DFT results

crystal  symmetry  method  volume [Å³ per atom]
GdZn2Ge  Pnma  PBE+U  19.8